Computed values

Formula & Symmetry & Case & Method & Result \\
\hline
tetragonal K₃OBr & P4/mbm & (100) surface plane, 14.5-Å-thick slab & r²SCAN+D3(BJ)-ATM & ionization potential 1.50 eV \\
rhombohedral KRhTe₂ & R3m & (112̄0) surface plane, 8.2-Å-thick slab & r²SCAN & E_surf 0.52 J/m^2 \\
monoclinic Bi₂Sb₂SeTe₅ & Cm & - & PBE0@PBE & calculated largest energy gap near the Fermi level 1.025 eV; calculated HOMO-LUMO energy gap ΔEHL 1.025 eV \\
orthorhombic Al₃PAs₂ & Imm2 & (010) surface plane, 17.9-Å-thick slab & r²SCAN & electron affinity 4.37 eV \\